Computed values

When Mg2Hf2AsP3 (space group Pm) is calculated with HSE06, the heat of formation is -1.00 eV atom⁻¹.
We ran LDA on Zn3Mg3Te5Se (space group #8) (remark: doubtful: it includes the strain energy of another functional's geometry) and found that its heat of formation is -0.54 eV atom⁻¹.